{"formula": "C in place of one Si atom in the top plane of the Si-terminated C49-TiSi2(021) surface", "case": "axes a < c < b", "xc": "rev-vdW-DF2", "remark": "this method missed its lab check on pure metals; the real surface would probably be partly covered by its own adatoms", "substitutional incorporation energy (C supplied by gaseous CH4 minus 2 H2, displaced Si going to crystalline Si) [eV]": 2.10, "energy of the impurity at this site relative to the same kind of site 5.4 Å deep (negative means more stable here) [eV]": -0.79}
{"formula": "Y2Ni12As7", "sg": "P-6", "case": "r2SCAN structure", "xc": "HSE06 + Boltzmann transport with a constant mean free path", "remark": "not checked against measurements", "three-axis-averaged transverse orbital Δρ/ρ(0) at Bℓ = 100 T nm (ℓ the mean free path) [%]": 1.6, "three-axis-averaged transverse orbital Δρ/ρ(0) at Bℓ = 1000 T nm (ℓ the mean free path) [%]": 57, "orbital LMR at B × MFP = 100 T nm (mean of three axes) [%]": 0.76, "orbital LMR at B × MFP = 1000 T nm (mean of three axes) [%]": 17}